First-principles data

When the InGaO<sub>3</sub> (10-12)/Rb<sub>2</sub>S<sub>5</sub> (001) interface is calculated with r2SCAN+rVV10, the separation work is 0.699 J m⁻², the d<sub>min</sub> (film–substrate) is 2.63 Å and the interface dipole is 2.50 eV.
When the BaPd (010)/cubic La (110) interface, lattice match 4 is calculated with r2SCAN+rVV10, the separation work is 1.04 J m⁻², the d<sub>min</sub> (film–substrate) is 2.90 Å and the work function difference (BaPd minus La) is -0.811 eV.
When the NdScO<sub>3</sub> (001)/ZnGa<sub>2</sub>O<sub>4</sub> (110) interface is calculated with r2SCAN+rVV10, the separation work is 2.59 J m⁻², the d<sub>min</sub> (film–substrate) is 1.85 Å and the interface dipole is -1.87 eV.
We ran r2SCAN+rVV10 on the TlF (001)/Ba<sub>4</sub>Ta<sub>2</sub>O<sub>9</sub> (0001) interface and found that its separation work is 0.748 J m⁻², its d<sub>min</sub> (film–substrate) is 2.45 Å and its interface dipole is 2.39 eV.
When the cubic ZnS (110)/MgO (100) interface is calculated with r2SCAN+rVV10, the separation work is 0.312 J m⁻², the d<sub>min</sub> (film–substrate) is 2.88 Å and the interface dipole is 0.228 eV.
We ran r2SCAN+rVV10 on the SrO (100)/Hf<sub>2</sub>N<sub>2</sub>S (0001) interface, lattice match 2 and found that its separation work is 1.04 J m⁻², its d<sub>min</sub> (film–substrate) is 1.99 Å and its interface dipole is -3.43 eV.
We ran r2SCAN+rVV10 on the Pt<sub>3</sub>Si (110)/BeS (110) interface (remark: this method failed a lab check: work of separation) and found that its separation work is 1.09 J m⁻².
When the Os (10-10)/ThP (100) interface is calculated with r2SCAN+rVV10, the separation work is 4.23 J m⁻², the d<sub>min</sub> (film–substrate) is 2.29 Å and the work function difference (Os minus ThP) is 2.27 eV.
We ran r2SCAN+rVV10 on R-3c LaAlO3(0001) on P63/mmc InSe(0001) and found that its separation work is 0.296 J m⁻², its d<sub>min</sub> (film–substrate) is 3.06 Å and its interface dipole is -0.111 eV.
We ran r2SCAN+rVV10 on the ZrSi (001)/AlN (11-20) interface, lattice match 2 (remark: this method failed a lab check: work of separation) and found that its separation work is 1.74 J m⁻².
We ran r2SCAN+rVV10 on the ZrTe (10-10)/NaBr (100) interface (remark: this method failed a lab check: work of separation) and found that its separation work is 0.212 J m⁻².
We ran r2SCAN+rVV10 on Fm-3m Li2O(111) on P63mc GaN(0001)B, fit 2 and found that its separation work is 1.86 J m⁻², its d<sub>min</sub> (film–substrate) is 1.81 Å and its interface dipole is -1.22 eV.
When P63/mmc MoS2(0001) on C2/c Nb2O5(100) is calculated with r2SCAN+rVV10, the separation work is 0.394 J m⁻², the d<sub>min</sub> (film–substrate) is 2.98 Å and the interface dipole is -0.300 eV.
When the CaI<sub>2</sub> (0001)/In<sub>6</sub>S<sub>7</sub> (001) interface is calculated with r2SCAN+rVV10, the separation work is 0.159 J m⁻², the d<sub>min</sub> (film–substrate) is 3.64 Å and the interface dipole is -0.133 eV.
We ran r2SCAN+rVV10 on the MgF<sub>2</sub> (100)/WS<sub>2</sub> (0001) interface, lattice match 2 and found that its separation work is 0.206 J m⁻², its d<sub>min</sub> (film–substrate) is 2.96 Å and its interface dipole is 0.0687 eV.
When the cubic GeTe (111)/GeS (100) interface is calculated with r2SCAN+rVV10, the separation work is 0.410 J m⁻², the d<sub>min</sub> (film–substrate) is 2.92 Å and the interface dipole is 0.591 eV.
We ran r2SCAN+rVV10 on the Cu<sub>2</sub>SnTe<sub>3</sub> (010)/Ba<sub>2</sub>BiSbO<sub>6</sub> (10-14) interface (remark: this method failed a lab check: work of separation) and found that its separation work is 0.476 J m⁻².
When the hexagonal MoTe<sub>2</sub> (0001)/Ge<sub>2</sub>As<sub>2</sub>Te<sub>5</sub> (0001) interface is calculated with r2SCAN+rVV10, the separation work is 0.283 J m⁻², the d<sub>min</sub> (film–substrate) is 3.80 Å and the interface dipole is -0.0236 eV.
When the TiO<sub>2</sub> (110) [P4<sub>2</sub>/mnm]/SiB<sub>3</sub> (100) interface is calculated with r2SCAN+rVV10, the separation work is 2.83 J m⁻², the d<sub>min</sub> (film–substrate) is 1.43 Å and the interface dipole is -0.565 eV.
We ran r2SCAN+rVV10 on P63/mmc WS2(0001) on C2/c Nb2O5(100) and found that its separation work is 0.393 J m⁻², its d<sub>min</sub> (film–substrate) is 2.99 Å and its interface dipole is -0.306 eV.
We ran r2SCAN+rVV10 on the hexagonal BN (0001)/PbTe (100) interface and found that its separation work is 0.331 J m⁻², its d<sub>min</sub> (film–substrate) is 3.64 Å and its interface dipole is -0.283 eV.
We ran r2SCAN+rVV10 on Fm-3m SrO(100) on P212121 BaGeO3(001) and found that its separation work is 0.579 J m⁻², its d<sub>min</sub> (film–substrate) is 2.54 Å and its interface dipole is 0.204 eV.
We ran r2SCAN+rVV10 on the SrF<sub>2</sub> (110)/BeF<sub>2</sub> (10-11) interface and found that its separation work is 0.770 J m⁻², its d<sub>min</sub> (film–substrate) is 1.49 Å and its interface dipole is -1.23 eV.
When P63/mmc WB2(0001) on F-43m GaP(110) is calculated with r2SCAN+rVV10 (remark: this method failed a lab check: work of separation), the separation work is 3.48 J m⁻².